{"formula": "tetragonal ScCo4Sb2", "sg": "P42/mnm", "case": "Lu_Sc, substitution level 1/4", "xc": "PBEsol", "substitution energy [eV]": -0.05}
{"formula": "Ba2Pt4InSn", "sg": "P-3m1", "case": "neutral Sn-on-Pt antisite (next to 3 Pt and 3 Sn), 32-atom cell", "xc": "HSE06", "density of states within about 0.4 eV of the Fermi level [states/eV per atom]": 0.359}
{"formula": "MoSi2-type Ti2Pd", "sg": "I4/mmm", "case": "Nb substituting for Ti, 1 in 18", "xc": "r2SCAN", "density of states within about 0.4 eV of the Fermi level [states/eV per atom]": 0.718}
{"formula": "KNaOsCl6", "sg": "P312", "xc": "r2SCAN", "lattice constant a [Å]": 6.762, "lattice constant c [Å]": 6.569}
{"formula": "NaAuS2O8", "sg": "P21/c", "xc": "r2SCAN", "theoretical gap between filled and empty levels [eV]": 2.265}
{"formula": "monoclinic Sr3NiAg", "sg": "C2/m", "case": "(110) slab, 12.0 Å thick layer", "xc": "SCAN+rVV10", "theoretical band gap [eV]": 0.00}
{"formula": "rhombohedral InGa3Al3N7", "sg": "R3m", "xc": "r2SCAN+rVV10", "theoretical widest gap near the Fermi level [eV]": 1.473, "theoretical gap between filled and empty levels [eV]": 1.473}
{"formula": "MnGa2S3Te", "sg": "P1", "case": "Ti substituting for Ga (site 1 of 2), 1 in 10", "xc": "PBEsol", "theoretical widest gap near the Fermi level [eV]": 0.380, "theoretical gap between filled and empty levels [eV]": 0.217}
{"formula": "Ru7Ge2Si5", "sg": "P4/mmm", "case": "Al substituting for Si (site 2 of 3), 20% Al", "xc": "PBEsol", "density of states within about 0.4 eV of the Fermi level [states/eV per atom]": 0.225}
{"formula": "tetragonal ordered Ba0.5Sr0.5WO4", "sg": "I-4m2", "case": "(100) slab, 7.8 Å thick layer", "xc": "HISS+SOC", "theoretical smallest direct gap [eV]": 7.143}
{"formula": "BaAgBi", "sg": "P-6m2", "case": "(11-20) surface, 7.3 Å film", "xc": "vdW-DF2", "remark": "doubtful: it includes the strain energy of another functional's geometry", "surface energy [J/m²]": 0.54}
{"formula": "monoclinic TiPd2Au4", "sg": "C2/m", "case": "Mo_Ti, substitution level 1/4", "xc": "MACE-MPA-0 (machine-learned potential)", "substitution energy [eV]": 2.55}
{"formula": "hexagonal Ga3P2As", "sg": "P63mc", "case": "Cd_Ga (next to 1 As and 3 P), substitution level 1/24", "xc": "HSE06", "remark": "doubtful", "net spin moment of the cell [μB]": 0.000, "largest spin moment on one atom [μB]": 0.000}
{"formula": "orthorhombic ordered HgSn0.5Si0.25Ge0.25As2", "sg": "Amm2", "xc": "PBEsol", "density of states within about 0.4 eV of the Fermi level [states/eV per atom]": 0.202, "energy of mixing from Hg2SnSiAs4 and Hg2SnGeAs4 in the I-42m structure [meV/atom]": 0.876}
{"formula": "ScNi2B2C", "case": "(100) slab, roughly 8 angstroms thick, using the ordered phase's crystallographic axes, outermost nickel atoms replaced by cobalt", "xc": "PBEsol", "mean distance to the nearest neighbour [Å]": 1.795, "height between the outermost atoms [Å]": 6.750, "distance from a replaced site to the nearest atom of the rest of the film [Å]": 1.992}
{"formula": "tetragonal CaInN", "sg": "P4/nmm", "case": "(110) slab, 10.2 Å thick layer", "xc": "HSE06", "work function [eV]": 3.52}
{"formula": "tetragonal MoCuAl2", "sg": "P4/mmm", "case": "neutral V_Mo, 32-atom simulation cell", "xc": "HSE06", "density of states within about 0.4 eV of the Fermi level [states/eV per atom]": 0.249, "spin polarisation near the Fermi level [%]": 21.16, "largest spin moment on one atom [μB]": 0.686}
{"formula": "hexagonal ordered In0.5Ga0.5Se", "sg": "P-6m2", "case": "Cl_Se (site 2 of 4), substitution level 1/24", "xc": "optB88-vdW", "remark": "doubtful: it includes the strain energy of another functional's geometry", "substitution energy [eV]": 0.18}
{"formula": "orthorhombic TaIrSi", "sg": "Pnma", "case": "W_Ta, substitution level 1/8", "xc": "HSE06", "substitution energy [eV]": 1.64}
{"formula": "hexagonal ordered W0.5Mo0.5S0.5Se1.5", "sg": "P-6m2", "case": "Nb_Mo, substitution level 1/6", "xc": "r2SCAN+rVV10", "remark": "doubtful", "net spin moment of the cell [μB]": 0.234, "largest spin moment on one atom [μB]": 0.060}
{"formula": "trigonal Pd2Si", "sg": "P31m", "case": "Ni_Pd (4-fold site), substitution level 1/18", "xc": "r2SCAN+rVV10", "density of states within about 0.4 eV of the Fermi level [states/eV per atom]": 0.217}
{"formula": "Pb7SnS4Se4", "sg": "P2/m", "xc": "HSE06", "theoretical widest gap near the Fermi level [eV]": 0.373, "theoretical gap between filled and empty levels [eV]": 0.373}
{"formula": "orthorhombic La3Bi2Te", "sg": "Immm", "case": "(010) slab, 9.8 Å thick layer", "xc": "optPBE-vdW", "remark": "doubtful", "density of states within about 0.2 eV of the Fermi level [states/eV per atom]": 0.421}
{"formula": "tetragonal ordered MgS0.2Te0.8", "sg": "I-4m2", "case": "(100) slab, 9.0 Å thick layer", "xc": "optB86b-vdW", "remark": "doubtful: the cells may differ in a second way, such as a distortion that only some of them made, so their differences needn't come from the stated change", "ionization potential [eV]": 5.84}
{"formula": "rhombohedral RbCaCl3", "sg": "R3c", "case": "(11-20) slab, 3.8 Å thick layer", "xc": "HSE06", "surface energy [J/m²]": 0.25}
{"formula": "Mn5Si3-type Y5Si3", "case": "Pb_Si, substitution level 1/12", "xc": "PBEsol", "substitution energy [eV]": 0.53}
{"formula": "rhombohedral In3Ga4P7", "sg": "R3m", "case": "neutral P_Ga (site 1 of 4), supercell size: 42 atoms, reference: pure elements", "xc": "LDA", "remark": "doubtful: it includes the strain energy of another functional's geometry", "defect formation energy [eV]": 2.50}
{"formula": "tetragonal UCu2Si2", "sg": "I4/mmm", "case": "(100) slab, 7.8 Å thick layer", "xc": "PBEsol", "surface energy [J/m²]": 2.09}
{"formula": "triclinic ordered Ba0.5Sr1.5SnTe3", "sg": "P1", "xc": "SOGGA", "remark": "doubtful: it includes the strain energy of another functional's geometry", "energy of mixing from Ba2SnTe3 and Sr2SnTe3 in the C2/c structure [meV/atom]": 6.299}
{"formula": "Mg2Sc2Pt3", "sg": "R-3m", "case": "(11-20) surface, 9.1 Å film", "xc": "PBEsol", "work function [eV]": 3.79}
{"formula": "YScTa2Ir4Sb2P2", "sg": "Pm", "xc": "PET-OMAD-S (machine-learned potential)", "bulk modulus [GPa]": 150}
{"formula": "Cd2ZnSe3", "sg": "Imm2", "case": "Au substituting for Cd, 1 in 10", "xc": "PBEsol+D3", "remark": "doubtful: it includes the strain energy of another functional's geometry", "substitution energy [eV]": 2.39}